First-principles data

Li2AgCl3 (0 1 0) (space group Immm, #71), 13.1 Å thin film by PBE => electron affinity 2.6 eV
ScSi2TaO8 (space group I-4m2, #119), Sb substitutional on Si (site 1 of 2), 1 out of 6 by PBEsol (remark: doubtful) => substitution energy 7.8 eV